Simulation summary

Crystal; Symmetry; Theory; Calculated Eg^dir [eV]
LaCsS2; R-3m, rhombohedral; DD-RSH-CAM; 4.149